DFT results

## CdPbSSe (R3m), ε_biax = +2% in the (10-10) plane, all other strains zero
GGA-PBEsol results
remark: doubtful
energy relative to the unstrained cell: 7.588 meV/atom

## GeInSe4Y (I-4m2), lattice parameters set to GeBiInSe4 values
GGA-PBE results
remark: doubtful
density of states within about 0.2 eV of the Fermi level: 0.225 states/eV per atom

## Cr3MoO8 (P2/m), [001] axis strained by -2.4%, remaining dimensions unchanged
PET-OMat-S (machine-learned potential) results
energy relative to the unstrained cell: 4.571 meV/atom
uniaxial stress, positive in tension: -5.852 GPa

## ordered Sr0.5Ba0.5F2 (P4/mmm)
GGA-PBE results
volume: 18.7 Å³/atom

## AsFe2Li2P (P4mm), ISPIN = 1
GGA-PBEsol results
remark: doubtful: it includes the strain energy of another functional's geometry
energy relative to the ferromagnetic start: -0.46 meV per Fe atom

## Al2BiLuO6 (Fm-3m)
GGA-PBEsol results
lowest optical phonon at the zone centre (negative if imaginary): -294.8 cm⁻¹
mean electronic relative permittivity: 6.185

## Co2FeMn (Pmmm)
PET-OMat-S (machine-learned potential) results
lowest optical phonon at the zone centre (negative if imaginary): 166.2 cm⁻¹

## NaAg4P2 (R-3m)
SevenNet-0 (machine-learned potential) results
lowest optical phonon at the zone centre (negative if imaginary): 46.24 cm⁻¹